Simulation summary

Nb(N(CH3)2)5 + Al(CH3)3 → Nb(N(CH3)2)4(CH3) + Al(N(CH3)2)(CH3)2 (gas phase)
functional: PW6B95-D3(BJ)//ωB97X-D3(BJ)
remark: not checked against measurements; the saddle lies below the separated products
activation enthalpy at 298 K (from separated reactants, singlet path): -40.1 kJ/mol

amorphous In2O3, In atom (bonded to 5 O; 3.30 Å from the defect) at interstitial H (charge -1; as H on metal; nearest metals In at 1.9 Å, In at 2.0 Å, In at 2.8 Å, In at 3.0 Å and In at 3.3 Å)
functional: r2SCAN meta-GGA
remark: not checked against measurements; a learned potential made the glass; usually not the lowest form at this charge; without the cell's charged background, about 0.2 eV higher per unit of positive charge; with the core hole its sign may differ
initial-state In 1s binding-energy shift (relative to its element's mean in the defect-free film): -0.03 eV
initial-state In 1s binding-energy shift (relative to the same atom without the defect): -0.31 eV

Pb2ZrTiO6 (R3m), vanadium (V, which isn't a vacancy) on Pb's site, on the 3a site with 9 O neighbours at a mean 2.77 Å, in the growth that favours it most, with chemical potentials relative to the elements of -3.65 eV for V and 0 eV for Pb
functional: r2SCAN with HSE06 band edges
remark: not checked against measurements
formation energy with Fermi level at valence band top (charge +3): -3.55 eV
formation energy with Fermi level at valence band top (charge +2): -1.54 eV
formation energy with Fermi level at valence band top (charge +1): 0.41 eV
formation energy with Fermi level at valence band top (charge 0): 2.89 eV
formation energy with Fermi level at valence band top (charge -2): 9.63 eV
formation energy with Fermi level in mid gap: 2.27 eV

ligand redistribution Hf(CH3O)(CH3)3(g) + Al(CH3)3(g) → Hf(CH3)4(g) + Al(CH3O)(CH3)2(g)
functional: r2SCAN-D4//ωB97X-D3(BJ)
remark: not checked against measurements
reaction enthalpy at 298 K: 49.6 kJ/mol

amorphous In-Zn-O with In:Zn = 1:1, 12 O atoms (those within 4 Å of the defect) at an O vacancy holding one H (charge +1; as H on metal; the missing O was bonded to 2 In and 2 Zn; nearest metals Zn at 1.9 Å, In at 2.1 Å, In at 2.2 Å, Zn at 2.3 Å and Zn at 3.0 Å)
functional: r2SCAN meta-GGA
remark: not checked against measurements; a learned potential made the glass; without the cell's charged background, about 0.2 eV higher per unit of positive charge
mean initial-state O 1s binding-energy shift (relative to the same atoms without the defect): 0.11 eV

β-Si3N4(0001) surface with 6.0 NH2/nm² and 6.0 NH/nm², reaction N-Zr(C5H5)(NMe2)2* + NH3 + NH3 → N-Zr(C5H5)(NH2)(NMe2)* + HNMe2 + NH3 (co-reactant's ligand exchange; following N-H* + ZrCp(NMe2)3 → N-Zr(C5H5)(NMe2)2* + HNMe2; the grafted Zr is bonded to one NH of the surface), 1.50 nm² cell
functional: r2SCAN+rVV10
remark: this method missed its lab check on barriers
activation barrier (from the adsorbed state): 0.74 eV
transition-state energy (relative to the separated reactants): 0.02 eV
reverse barrier (from the adsorbed products): 0.45 eV
overall barrier (largest rise from any state to a later one, desorption included): 0.95 eV

amorphous In-Ga-O with In:Ga = 1:2, Ga atom (bonded to 6 O; 3.77 Å from the defect) at an O vacancy holding one H (charge +1; as H on metal; the missing O was bonded to 1 In and 2 Ga; nearest metals Ga at 1.8 Å, Ga at 1.9 Å, In at 2.1 Å, Ga at 3.0 Å and Ga at 3.3 Å)
functional: HSE06 on r2SCAN geometries
remark: such values missed their lab check; a learned potential made the glass
quadrupole coupling C_Q of ⁷¹Ga: 6.0 MHz

wurtzite AlN (P63mc), P on N's site, net spin 1 μB at charge +1 and 0 μB at charge 0
functional: r2SCAN meta-GGA
remark: such values missed their lab check
effective phonon energy (charge +1, along the +1/0 configuration coordinate): 42 meV
relaxation energy (charge 0, from the geometry of charge +1): 0.74 eV
Huang Rhys factor (charge 0, from the geometry of charge +1): 12
effective phonon energy (charge 0, along the +1/0 configuration coordinate): 54 meV
emission width at 0 K (electron capture at charge +1): 0.54 eV

perovskite SrTiO3:Ba,Hf (4 Ba_Sr + 4 Hf_Ti per 8 f.u.), one quasi-random cell, stress-free, space group Cc, pseudocubic axes a ≤ b ≤ c
functional: DFT-LDA
remark: not checked against measurements; omits the quantum motion that keeps real SrTiO3 non-polar; includes local shifts around the defects
mean polar displacement of Ti along a: 0.059 Å
mean polar displacement of Ti along b: 0.088 Å
mean polar displacement of Ti along c: 0.088 Å

monoclinic HfO2, Lu–S defect pair (LuHf–SO), charge +1, on the O site with 3 Hf at 2.04 to 2.14 Å, atom: O with 1 S at 1.72 Å, 2 Hf at 2.14 to 2.49 Å and 1 Lu at 2.21 Å, 1.7 Å from the defect
functional: PBEsol ΔSCF on r2SCAN geometries
remark: such values missed their lab check
core-level O 1s binding-energy shift (relative to the same site in the perfect crystal): 1.91 eV
core-level O 1s binding-energy shift (relative to the mean over O's sites in the perfect crystal): 1.67 eV

slab of Ge(111) whose top-layer atoms are each capped with one H, etch step (*Ge)Si(OH)3 + HF(g) + H2O(g) → *GeH + H2O(g) + SiF(OH)3(g) (HF breaking the last Si-Ge back bond, with H2O as the proton's relay), 1.25 nm² cell
functional: transition-state theory on HSE06-D3(BJ)//r2SCAN+rVV10 with a ωB97M-V cluster correction
remark: r2SCAN+rVV10 missed its lab check on barriers
log10 of the rate constant of crossing the barrier in s⁻¹ (from the adsorbed state, 25 °C): -7.7
log10 of the rate constant of crossing the barrier in s⁻¹ (from the adsorbed state, 250 °C): 0.2
log10 of the rate constant of crossing the barrier in s⁻¹ (from the adsorbed state, 600 °C): 4.3

2H-MoTe2 (P63/mmc), Ce on Mo's site
functional: DD-RSH-CAM
remark: less sure for a partly filled d or f shell; a charge may not be stable; not checked against measurements
transition level above valence band (0/-1): 0.26 eV
transition level below conduction band (0/-1): 0.88 eV

MoS2, recoiling Mo atom, 2H polytype, bonded to 6 S, 150-atom cell at 0 K, at r2SCAN+rVV10's lattice, kicked along [-1 0.52 0.48 0.11], 36° from pointing at a bonded neighbour, on a line that passes 0.9 Å from the Mo atom 3.0 Å ahead, one trajectory after a recoil of 32.6 eV
functional: r2SCAN molecular dynamics
potential energy over the perfect crystal's (at 6.96 fs): 3.84 eV
potential energy over the perfect crystal's (at 9.97 fs): 7.04 eV
potential energy over the perfect crystal's (at 14.95 fs): 10.61 eV
potential energy over the perfect crystal's (at 20.73 fs): 12.20 eV
potential energy over the perfect crystal's (at 31.53 fs): 15.38 eV
potential energy over the perfect crystal's (at 46.99 fs): 18.12 eV

clean RuAl(110) surface, ordered monolayer of the thiol C6H5F9S (R-SH → RS* + ½ H2, R = 1H,1H,2H,2H-perfluorohexyl)
functional: optB88-vdW on rev-vdW-DF2 geometries
remark: not checked against measurements; r2SCAN+rVV10's magnetism here may be an artefact; a small difference, which magnifies errors
reaction energy per added molecule (on going from 2.28 to 2.66 per nm², negative if favourable): -3.4 eV
reaction energy per added molecule (on going from 2.66 to 3.19 per nm², negative if favourable): -3.1 eV

clean Cu2O(111), C atom (bonded to H, 2 C and Ru; one of 6 alike) of intact adsorbed Ru(EtCp)2, coverage 0.81 per nm²
functional: r2SCAN ΔSCF on r2SCAN+rVV10 geometries
remark: its lab check passed, but had no case like this; another termination may be more stable; the surface is metastable, as it has a lower form
core-level C 1s binding energy (from the vacuum level of the adsorbate-free surface, calibrated to one measured line): 289.99 eV

gaseous Ru(dmbd), name: (2,3-dimethylbutadiene)ruthenium
functional: G0W0@ωB97X-D3(BJ)//ωB97X-D3(BJ)
remark: not checked against measurements
binding energy of occupied level 19 (counted from the highest, with levels of like energy grouped): 25.4 eV

α-cristobalite SiO2(101) with 4.9 single silanols per nm², reaction O-WF5* + H2S → O-WF4(SH)* + HF (co-reactant's ligand exchange; following O-H* + WF6 → O-WF5* + HF; the grafted W is bonded to one O of the surface), 1.63 nm² cell
functional: transition-state theory on r2SCAN+rVV10
remark: this method missed its lab check on barriers; a higher saddle may lie on the way; the products lie above the transition state
log10 of the rate of crossing the barrier in s⁻¹ (from the gas at 1 Torr, per free site, 100 °C): -7.6
log10 of the rate of crossing the barrier in s⁻¹ (from the gas at 1 Torr, per free site, 200 °C): -6.1
log10 of the rate of crossing the barrier in s⁻¹ (from the gas at 1 Torr, per free site, 300 °C): -5.1
log10 of the rate of crossing the barrier in s⁻¹ (from the gas at 1 Torr, per free site, 400 °C): -4.4
log10 of the rate constant of crossing the barrier in s⁻¹ (from the adsorbed state, 100 °C): -2.8
log10 of the rate constant of crossing the barrier in s⁻¹ (from the adsorbed state, 200 °C): -0.3

amorphous In-Ga-Zn oxide (In:Ga:Zn = 1:1:2), O atom (neighbours Ga at 1.94 Å (which has 4 O), In at 2.10 Å (5 O), In at 2.16 Å (6 O); 1.68 Å from the defect) at an O vacancy (charge +2; the missing O was bonded to 4 In; nearest metals In at 2.3 Å, In at 2.4 Å, In at 2.4 Å, Zn at 2.8 Å and In at 3.3 Å)
functional: r2SCAN with a full core hole
remark: such values missed their lab check; a learned potential made the glass; includes a lasting rearrangement of the glass
shift of the onset of the O K-edge absorption (relative to the same atom without the defect): -0.69 eV
shift of the centroid of the O K-edge absorption (relative to the same atom without the defect): -0.30 eV

bare Pd(111), Mo atom (in C5MoO5; bonded to 4 C and O, and to 2 Pd of the surface) of reacted Mo(CO)6 (split into C5MoO5 (on Pd) and CO (on Pd)), coverage 0.95 per nm²
functional: r2SCAN ΔSCF on r2SCAN+rVV10 geometries
remark: not checked against measurements; other products may be lower; less sure for a transition metal in a compound
core-level Mo 3d5/2 binding-energy shift (relative to Mo bonded to 6 C in gaseous hexacarbonylmolybdenum, after adding the adsorbate-free surface's work function): -1.92 eV
initial-state part of the Mo 3d5/2 shift (relative to Mo bonded to 6 C in gaseous hexacarbonylmolybdenum, after adding the adsorbate-free surface's work function): 0.87 eV
final-state (screening) part of the Mo 3d5/2 shift (relative to Mo bonded to 6 C in gaseous hexacarbonylmolybdenum, after adding the adsorbate-free surface's work function): -2.79 eV

antiparallel ZnBr2/PtSe2 heterobilayer (CdI2-type ZnBr2 on top) in AbC BaC stacking, sites lettered from the bottom, anions in capitals, strained to a common lattice
functional: rev-vdW-DF2
remark: not checked against measurements
electrostatic potential step (vacuum above minus below): 147.4 mV
interlayer shear mode of rigid layers: 13.3 cm-1
interlayer breathing mode of rigid layers: 26.4 cm-1

NV (P-6m2, No. 187), Cl trapped at a vacancy of N, Cl next to 6 V and 8 N
functional: r2SCAN meta-GGA
remark: not checked against measurements; the lowest interstitial has a host atom off its site, which may take a high barrier to reach; in the undisturbed crystal it would dissolve less, bind to vacancies much more strongly and perhaps move faster; the small cell strains the interstitial, raising its energy
binding energy of interstitial Cl to the vacancy (positive if they attract, without zero-point energy): 8.23 eV
binding energy of interstitial Cl to the vacancy (positive if they attract, with zero-point energy): 8.23 eV

Rh (Fm-3m, No. 225), step along [1-10] on the (110) surface, unreconstructed, one layer high, from the vicinal (3 3 -1) surface with terraces 5.7 Å wide
functional: DFT (PBEsol)
remark: such dipoles came out smaller than the few measured ones
step dipole moment per period (positive if it lowers the work function): -0.065 D

wurtzite-phase Al0.67Sc0.33N(0001) layer between two platinum (111) contacts held at the same potential, 8 cation planes thick, ordered alloy with zigzag chains of the rarer cation, fcc Pt strained to fit the film, abrupt single-domain model, polarized from bottom to top, with one added N atom in the layer of cation plane 5 from the bottom, one per 55 Å², neutral cell, planes counted from the interface that the polarization points away from
functional: r2SCAN+rVV10
remark: not checked against measurements
out-of-plane polar cation-anion offset in cation plane 1: 0.46 Å
out-of-plane polar cation-anion offset in cation plane 2: 0.54 Å
out-of-plane polar cation-anion offset in cation plane 3: 0.54 Å
out-of-plane polar cation-anion offset in cation plane 4: 0.55 Å
out-of-plane polar cation-anion offset in cation plane 5: 0.52 Å
out-of-plane polar cation-anion offset in cation plane 6: 0.47 Å

c-Si, Zn–Cr defect pair (Zn_Si–Cr_i), charge +1, spin 3/2, about C3v symmetry, nucleus: Si with 3 Si at 2.36 Å, 1 Zn at 2.55 Å and 1 Cr at 2.61 Å, 2.61 Å from the atom with the most spin, mean of 3 alike
functional: HSE06 hybrid DFT
remark: may be spin-contaminated
net spin on the atom (in its Voronoi cell): -0.111 electrons
net s spin on the atom (in its PAW sphere): -0.011 electrons
net p spin on the atom (in its PAW sphere): -0.056 electrons
net d spin on the atom (in its PAW sphere): 0.002 electrons

clean InAs(001) with the β2(2×4) reconstruction, reaction Si2H6(g) → SiH3* + SiH3* (dissociative adsorption; SiH3 goes to the In atom and SiH3 to the As atom) at a threefold atom at the trench's edge and the dimer atom that it bears (bare In and bare As), 2.96 nm² cell
functional: RPBE//r2SCAN+rVV10
remark: r2SCAN+rVV10 missed its lab check on barriers; the path's product lies well above the lowest
reverse barrier: 0.77 eV

aqueous [Ba(C2H3O2)(OH)(H2O)4] complex, roughly capped trigonal prismatic, singlet, ligand bound by 2 carboxyl O; ligand, in any protonation state: acetate
functional: ωB97M-V/SMD//B3LYP-D4 with no outer waters
Wiberg bond order from Ba to the ligand's carboxyl O: 0.05
Wiberg bond order from Ba to hydroxide: 0.04
lowest Wiberg bond order from Ba to water: 0.03
highest Wiberg bond order from Ba to water: 0.04

polar orthorhombic (Pca21) Hf0.5Zr0.5O2 with Y on 12.5% of the cation sites and Mo on 6.25% of the cation sites, stress-free, one quasi-random Hf13Zr13Y4Mo2O64 cell, uniform polarization reversal with the polar and spacer layers swapping roles
functional: DFT (PBEsol)
remark: not checked against measurements
switching barrier: 25.7 meV per formula unit
energy of the reversed state relative to the start, with the dopants left in place: 5.5 meV per formula unit
spontaneous polarization (half the charge switched along c): 47.2 μC/cm²

surface reaction MoOCl3_ads → MoCl3_ads + O_ads on Mo(110) with 7.1 × 10¹⁴ cm⁻² of preadsorbed CH3, 1.12 nm² cell
functional: harmonic transition-state theory on optB88-vdW//rev-vdW-DF2
remark: the same calculation in rev-vdW-DF2 missed its lab check on clean surfaces' barriers; the layer rearranges into a higher form than its reference, and a lower one may exist; the saddle has no imaginary mode on a rigid slab; may be too fast, as any rise to the separated fragments isn't counted; further bonds break past the saddle
log10 of the forward rate constant in s⁻¹ (200 °C): 6.6
log10 of the forward rate constant in s⁻¹ (300 °C): 7.6
log10 of the forward rate constant in s⁻¹ (400 °C): 8.3

fluorinated wurtzite ZnO(10-10) with 11.9 F/nm², ligand transfer F* + CH3COCl → Cl* + CH3COF, which hands Cl to a top Zn atom (originally bonded to 4 F and 1 O), 1.34 nm² cell
functional: transition-state theory on rev-vdW-DF2//r2SCAN+rVV10
remark: r2SCAN+rVV10 missed its lab check on barriers; a higher saddle may lie on the way; other bonds change too; the barrier may be largely the molecule's release from another site; the surface is metastable, as it has a lower form
log10 of the rate constant of crossing the barrier in s⁻¹ (from the adsorbed state, 150 °C): 6.7
log10 of the rate constant of crossing the barrier in s⁻¹ (from the adsorbed state, 250 °C): 7.8
log10 of the rate constant of crossing the barrier in s⁻¹ (from the adsorbed state, 350 °C): 8.5

the reaction SiBrI2* → SiI2* + Br* on Si-terminated Mo5Si3(110)
functional: harmonic transition-state theory on RPBE//rev-vdW-DF2
remark: further bonds break past the saddle
log10 of the forward rate constant in s⁻¹ (200 °C): 11.4
log10 of the forward rate constant in s⁻¹ (300 °C): 11.7
log10 of the forward rate constant in s⁻¹ (400 °C): 11.8
log10 of the backward rate constant in s⁻¹ (300 °C, per site at unit coverages): 1.4

gaseous WO2(OtBu)2, name: bis(tert-butoxo)dioxotungsten
functional: ωB97M-V//ωB97X-D3(BJ)
W 5d share of the extra electron's orbital in the relaxed anion: 60 %
O 2p share of the extra electron's orbital in the relaxed anion: 23 %
W 6s share of the extra electron's orbital in the relaxed anion: 11 %
root-mean-square radius of the extra electron's orbital in the relaxed anion: 1.6 Å

SnF4 surface with (001) orientation, reaction Sn(OH)3* + F* → Sn vacancy + SnF(OH)3(g) at a top Sn atom (originally bonded to 6 F), 1.65 nm² cell
functional: r2SCAN+rVV10
remark: not checked against measurements
desorption energy of the etch product: 5.45 eV